zincite (ZnO), v(Zn)-H(i) pair, charge +1, spin 1, about Cs symmetry, nucleus: O with 4 Zn at 1.95 to 1.99 Å, 3.04 Å from the atom with the most spin, mean of 2 alike by HSE06 => spin-up minus spin-down p occupation in the atom's PAW sphere 0.030 electrons
isolated neutral Nb–Cs atom pair, pair energy minus the sum of the isolated-atom energies, lowest state found by scalar-relativistic CCSD(T) (remark: not checked against measurements) => interaction potential at an internuclear distance of 0.35 Å 8600.5 eV, interaction potential at an internuclear distance of 0.4 Å 5920.4 eV, interaction potential at an internuclear distance of 0.45 Å 4264.8 eV, interaction potential at an internuclear distance of 0.5 Å 3175.6 eV, interaction potential at an internuclear distance of 0.6 Å 1828.0 eV, interaction potential at an internuclear distance of 0.7 Å 1065.9 eV
Ga1 In1 O4 Zn1 [P2/m, monoclinic], Al(Ga)-Zn(Ga) pair, Ga and Zn ordered in rows, charge 0, spin 1/2, about Cs symmetry, nucleus: In with 6 O at 2.15 to 2.27 Å, 3.12 Å from the atom with the most spin by HSE06 => ¹¹⁵In nuclear quadrupole coupling constant 198 MHz, asymmetry of the EFG tensor 0.54, N↑ − N↓ in the atom's Voronoi cell -0.003 electrons, PAW-sphere s spin population of the atom -0.001 electrons, spin-up minus spin-down p occupation in the atom's PAW sphere -0.002 electrons
O vacancy with added H near the amorphous SiO2/amorphous InGaZnO4 interface (model 2), 5.7 Å into the a-SiO2 from interface 2 by HSE06 (remark: one site in one model; the passivant doesn't stay bonded at the defect; its depth differs with its charge; this method missed its lab check) => thermodynamic charge-state transition energy (+3/+1) measured from the valence band top of amorphous InGaZnO4 1.74 eV
Cu [Fm-3m, cubic], free-standing (111) slab, 0.62 nm thick,, 3-atomic-layer slab, ordered F adsorption on the top side at a coverage of 9 × 10¹⁴ atoms/cm² by r2SCAN (remark: not checked against measurements) => [E(slab + n F) − E(slab) − (n/2) E(F2)]/n without ZPE -2.95 eV
B1 P1 [F-43m, cubic], extrinsic Frank partial, Burgers vector 1/3⟨111⟩, line along ⟨110⟩, fault plane (111), core structure: 5/7 ring, with every atom fourfold, dipole array with cores 16 Å apart by dielectric-dependent r2SCAN hybrid on r2SCAN geometries (remark: not checked against measurements; the cell has little or no gap, so it may not be converged; an electronic state is unsure) => total energy per unit length of dislocation line, E_core + Eel + ESF, B/P core average 2.324 eV/Å
amorphous Al2O3 with 7.2 OH per nm², reaction Hacac → acac* + H* (by O-H scission; Hacac = acetylacetone (enol)), 1.11 nm² cell, gas at 10 Pa by transition-state theory on r2SCAN+rVV10 (remark: this method missed its lab check on sticking probabilities; a lower path may exist; one patch of a glass that a learned potential made; the product can fall back, so it assumes a further step that takes 1 s; the slab has a lower form; with estimated vibrations) => log10 of the site-normalized net reaction rate in s⁻¹ at 150 °C, with competing channels neglected -3.5, log10 of the site-normalized net reaction rate in s⁻¹ at 250 °C, with competing channels neglected -4.6, log10 of the site-normalized net reaction rate in s⁻¹ at 350 °C, with competing channels neglected -6.2, log10 of the site-normalized net reaction rate in s⁻¹ at 450 °C, with competing channels neglected -7.4
gas-phase reaction ZrCl3(OSiMe3) → ZrCl3 + OSiMe3 by r2SCAN-D4//PBE0-D3(BJ) (remark: not checked against measurements) => bond dissociation enthalpy (BDE) at 298 K 543.2 kJ/mol
bare Ru(0001) surface, reaction HfCp(NMe2)3 → C11H22HfN3* + H* (by C-H scission; HfCp(NMe2)3 = (cyclopentadienyl)tris(dimethylamido)hafnium) at a full inhibitor layer of 2,2,6,6-tetramethyl-3,5-heptanedione (enol) (bound by Hthd → C11H19O2* + ½ H2; 1.9 per nm²), 1.57 nm² periodic slab, gas held at 10 Pa by transition-state theory on rev-vdW-DF2//r2SCAN+rVV10 (remark: not checked against measurements; a product has no bond to the surface, and might desorb; assumes that the H is carried off; with estimated vibrations) => log10 of the site-normalized net reaction rate in s⁻¹ at 150 °C, with competing channels neglected -25.5, log10 of the site-normalized net reaction rate in s⁻¹ at 250 °C, with competing channels neglected -22.0, log10 of the site-normalized net reaction rate in s⁻¹ at 350 °C, with competing channels neglected -19.5
the reaction CH2CH(O)CH2NC* → CH2CHCH2NC* + O* on Ni-terminated δ-Ni2Si(100) (axes b < a < c) by rev-vdW-DF2 (remark: not checked against measurements) => energy change of the surface reaction, each species adsorbed on its own -0.75 eV
surface reaction CH2CHCH* → CHCHCH* + H* on the Si-terminated MnP-type RhSi(011) surface (axes b < a < c) by harmonic transition-state theory on r2SCAN+rVV10//rev-vdW-DF2 (remark: the same calculation in rev-vdW-DF2 missed its lab check on barriers) => log10 of the forward rate constant in s⁻¹ at 200 °C 6.7, log10 of the forward rate constant in s⁻¹ at 300 °C 7.8, log10 of the forward rate constant in s⁻¹ at 400 °C 8.6, log10 of the site-normalized backward rate constant in s⁻¹ at unit coverages, 300 °C 8.5
N-doped amorphous In-Zn-O (one N_O, In:Zn = 1:1), oxygen site, original nearest neighbors: Zn 1.96 Å, In 2.02 Å, In 2.14 Å by r2SCAN (remark: a learned potential made the glass; not checked against measurements, and a related check on crystals missed; the RPA puts such levels lower in energy; one site in one model) => Ec − ε(+1/-1) 0.18 eV
gas-phase reaction Si(NEt2)4 → Si(NHEt)(NEt2)3 + C2H4 by ωB97M-V//PBE0-D3(BJ) (remark: not checked against measurements) => heat of reaction at 298 K (ΔH, negative if exothermic) 75.4 kJ/mol, reaction Gibbs free energy at 298 K and 1 bar 17 kJ/mol, reaction Gibbs free energy at 500 K and 1 bar -21 kJ/mol, reaction Gibbs free energy at 700 K and 1 bar -58 kJ/mol
gas-phase reaction Nb(nPr)F4 → NbF4 + nPr by r2SCAN-D4//PBE0-D3(BJ) (remark: not checked against measurements) => bond dissociation enthalpy (BDE) at 298 K 217.2 kJ/mol
gaseous Ge(iPr-fmd)2, iPr-fmd: N,N'-diisopropylformamidinato by ωB97M-V//PBE0-D3(BJ) => ground-state spin multiplicity, M = 2S + 1 1
the gas-phase dissociation HfCp2(OMe)⁺ → HfCp2 + OCH3⁺ (rearranged) by ωB97M-V//ωB97X-D3(BJ) (remark: not checked against measurements; a ground state's spin is unsure) => dissociation energy (T = 0 K) 6.85 eV
gas-phase dissociative ionization e⁻ + Ti(NMe2)(OH)3 → Ti(OH)3⁺ + NMe2 + 2 e⁻ by ωB97M-V//ωB97X-D3(BJ) (remark: not checked against measurements) => thermodynamic threshold energy at 0 K 10.32 eV
gas-phase reaction Hf(NMe2)3(StBu) → Hf(NMe2)3 + StBu by a collision-limit estimate on PBE0-D3(BJ) (remark: not checked against measurements) => log₁₀ of the upper-bound high-pressure-limit rate coefficient in s⁻¹ at 200 °C -23.3, log₁₀ of the upper-bound high-pressure-limit rate coefficient in s⁻¹ at 300 °C -15.8, log₁₀ of the upper-bound high-pressure-limit rate coefficient in s⁻¹ at 400 °C -10.5
H2S on free-standing graphene, not dissociated, surface concentration 0.77E14 cm-2 by r2SCAN+rVV10 (remark: not checked against measurements) => adsorption energy, negative when adsorption is favourable -0.17 eV
cubic InAs [F-43m, cubic], Al(In) center, charge-neutral by HSE06 (partly with r2SCAN force constants) + T-matrix and Boltzmann transport (remark: the same calculation in r2SCAN missed its lab check) => lattice thermal conductivity at 300 K for a defect concentration of 1 × 10¹⁷ cm⁻³ 27.2 W/m·K, κ_lat(300 K) at a defect concentration of 1×10¹⁸ cm⁻³ 27.2 W/m·K, kL (300 K, defect conc. 1e19 cm⁻³) 26.3 W/m·K, lattice heat conductivity for 1 × 10²⁰ defects per cubic centimetre at 300 K 20.9 W/m·K, lattice thermal conductivity at 300 K for a defect concentration of 1 × 10²¹ cm⁻³ 10.1 W/m·K
InN(10-10) surface without adsorbates, reaction Sc (adatom) + In (top layer) → Sc (top layer) + In (adatom) (an adatom's exchange into the top layer), 1.61 nm² surface cell by r2SCAN+rVV10 (remark: not checked against measurements) => activation barrier 0.25 eV, activation energy of the reverse reaction 1.92 eV
the gas-phase ion-pair formation e⁻ + 1,3-C4F6 → CF2CFCFCF⁺ (rearranged) + F⁻ + e⁻, parent molecule: hexafluoro-1,3-butadiene by B2GP-PLYP-D3(BJ)//ωB97X-D3(BJ) (remark: not checked against measurements) => thermodynamic threshold energy at 0 K 9.16 eV
In1 Lu1 Rh1 [Pnma, orthorhombic], r²SCAN meta-GGA geometry, axes labelled c, a, b from longest to shortest by HSE06 + Boltzmann transport with a constant mean free path (remark: not checked against measurements) => transverse orbital magnetoresistance Δρ/ρ at Bλ = 100 T nm (averaged over three axes) 1.9 %, transverse orbital magnetoresistance Δρ/ρ at Bλ = 1000 T nm (averaged over three axes) 46 %, orbital magnetoresistance with field parallel to current (average of three axes, B times mean free path = 100 T nm) 1.1 %, orbital magnetoresistance with field parallel to current (average of three axes, B times mean free path = 1000 T nm) 21 %
atomic H adsorbed on Mo(110) precovered with 1.7 PhEt per nm², 1.75 nm² cell, PhEt: ethylbenzene by rev-vdW-DF2 (remark: the search may have missed a lower arrangement of the layer) => Bader net charge Q_ads -0.47 e, adsorption-induced work function change -0.01 eV, highest harmonic vibrational frequency of the adsorbate 1145 cm-1
the reaction Ir(CH2CHCHCH2)* + O* → Ir* + CH2CHCHCH2O* on Ir(211) by r2SCAN+rVV10//rev-vdW-DF2 (remark: the same calculation in rev-vdW-DF2 missed its lab check; the saddle is only one stage's, and another may be higher; a much lower path may exist; DFT didn't follow the whole path) => activation energy relative to the separately adsorbed reactants 3.03 eV
amorphous HfF4, ligand transfer F* + AlCl(CH3)2 → Cl* + AlF(CH3)2, which hands Cl to a top Hf atom (originally bonded to 6 F), 1.39 nm² surface cell by r2SCAN+rVV10 (remark: one site of one small amorphous model) => d_Cl-Hf (new bond, product) 2.32 angstrom
decomposition of adsorbed RhCl to Rh and Cl adatoms on Rh(211) precovered with 23.4 × 10¹⁴ Si atoms/cm², surface cell area 1.07 nm² by rev-vdW-DF2 (remark: this method missed its lab check on clean surfaces' barriers; the layer has a lower arrangement that the search missed; the surface itself rearranges; the layer rearranges into a lower form than its reference; only an estimate, as no saddle converged; a reactant or product has no intact minimum; the top lies below the separated reactants or products) => ETS(covered) − ETS(clean), both relative to the gas phase -2.02 eV
N-doped amorphous In-Ga-O (one N_O, In:Ga = 2:1), site-averaged value by HSE06 (relaxed in HSE06) (remark: a learned potential made the glass; not checked against measurements, and a related check on crystals missed; the sites that gave a value needn't be typical) => ΔE for filling V_O with ½N2 (q = 0 → -1, EF = E_CBM, negative if favorable) 0.54 eV, ΔE for filling V_O with ½N2 (q = +2 → -1, EF = E_CBM, negative if favorable) 0.99 eV
gaseous SiHFCl⁺, singlet, cation of: chlorofluorosilyl radical by ωB97X-D3(BJ) => mode 1 harmonic frequency (6 modes sorted low to high) 268 cm-1, mode 2 harmonic frequency (6 modes sorted low to high) 560 cm-1, mode 3 harmonic frequency (6 modes sorted low to high) 677 cm-1, mode 4 harmonic frequency (6 modes sorted low to high) 807 cm-1, mode 5 harmonic frequency (6 modes sorted low to high) 1067 cm-1, mode 6 harmonic frequency (6 modes sorted low to high) 2383 cm-1
gas-phase reaction Se(NEt2)2 → SeH(NEt2) + EtN=CHMe by ωB97M(2)//PBE0-D3(BJ) (remark: not checked against measurements) => heat of reaction at 298 K (ΔH, negative if exothermic) 34.1 kJ/mol
gaseous SiCl3N(C(CH3)(NCH3))(CH3), 10 Pa in 100 Pa of N2 by unimolecular rate theory on ωB97M(2)//PBE0-D3(BJ) (remark: the same calculation in ωB97M-V missed its lab check on main-group rates; faster routes may be missing) => log10 k_uni (k_uni in s⁻¹, summed over all one-step decomposition channels) at 100 °C -23.9, log10 k_uni (k_uni in s⁻¹, summed over all one-step decomposition channels) at 200 °C -16.2, log10 k_uni (k_uni in s⁻¹, summed over all one-step decomposition channels) at 300 °C -11.1, log10 k_uni (k_uni in s⁻¹, summed over all one-step decomposition channels) at 400 °C -7.5, temperature at which the total single-step unimolecular decomposition rate constant reaches 0.01 s⁻¹ 600 °C
tetragonal (P42/nmc) Hf0.5Zr0.5O2 with S on 3.12% of the anion sites, stress-free, one quasi-random Hf16Zr16O62S2 cell by r2SCAN+rVV10 (remark: the tetragonal cell is distorted, and is tetragonal only on average) => volume per cation 34.36 Å^3